Computed values

Within r²SCAN, an O atom (bonded to 1 In, 1 Ga and 1 Zn; 3.69 Å from the defect) at interstitial H (charge -1; as a hydroxyl; nearest metals Ga at 2.5 Å, Ga at 2.6 Å, Zn at 2.6 Å, In at 2.7 Å and Ga at 2.8 Å) in amorphous InGaZnO4 (cooled at 270 K/ps) (remark: not checked against measurements; a learned potential made the glass; it may ionize in a larger cell; metals trap two of the electrons, and in HSE06 such forms are almost never as stable as charge +1; includes a lasting rearrangement of the glass; without the cell's charged background, about 0.2 eV higher per unit of positive charge; with the core hole its sign may differ) is found to have an initial-state O 1s core-level binding energy shift relative to the O average in the defect-free film of -0.20 eV and an initial-state O 1s core-level binding energy shift relative to the same atom in the defect-free structure of 0.46 eV.
Within r²SCAN, an O atom (bonded to 4 In; to 3 In without the defect; 3.71 Å from the defect) at interstitial H (charge -1; as a hydroxyl; nearest metals In at 2.6 Å, In at 2.7 Å, In at 3.0 Å, In at 3.2 Å and In at 3.2 Å) in amorphous In<sub>2</sub>O<sub>3</sub> (remark: not checked against measurements; a learned potential made the glass; it may ionize in a larger cell; metals trap two of the electrons, and in HSE06 such forms are almost never as stable as charge +1; includes a lasting rearrangement of the glass; without the cell's charged background, about 0.2 eV higher per unit of positive charge; with the core hole its sign may differ) is found to have an initial-state O 1s core-level binding energy shift relative to the O average in the defect-free film of -0.05 eV and an initial-state O 1s core-level binding energy shift relative to the same atom in the defect-free structure of 0.06 eV.
An O atom (bonded to 3 Ga; to 1 In and 2 Ga without the defect; 1.75 Å from the defect) at an O vacancy (charge +2; the missing O was bonded to 1 In and 2 Ga; nearest metals Ga at 1.7 Å, Ga at 2.1 Å, In at 2.8 Å, Zn at 3.0 Å and Ga at 3.4 Å) in amorphous 1:4:1 indium-gallium-zinc oxide was studied in r²SCAN (remark: not checked against measurements; a learned potential made the glass; without the cell's charged background, about 0.2 eV higher per unit of positive charge; with the core hole its sign may differ), where its initial-state O 1s core-level binding energy shift relative to the O average in the defect-free film equals 0.57 eV and its initial-state O 1s core-level binding energy shift relative to the same atom in the defect-free structure equals 0.32 eV.
Within r²SCAN, an O atom (bonded to 1 In, 1 Ga and 1 Zn; 2.21 Å from the defect) at an O vacancy (charge 0; the missing O was bonded to 2 In and 2 Ga; nearest metals Ga at 1.5 Å, Ga at 1.9 Å, In at 2.4 Å, In at 2.5 Å and Zn at 3.5 Å) in amorphous 4:2:3 indium-gallium-zinc oxide (remark: not checked against measurements; a learned potential made the glass; it may ionize in a larger cell; with the core hole its sign may differ) is found to have an initial-state O 1s core-level binding energy shift relative to the O average in the defect-free film of -0.17 eV and an initial-state O 1s core-level binding energy shift relative to the same atom in the defect-free structure of 0.24 eV.